At the HSE06 level, CuZnP2O7 in C2/c shows a calculated E_gap of 3.6 eV.
At the r²SCAN level, Cd3Cu2O5 in Immm, #71 shows a calculated E_gap of 0.0 eV.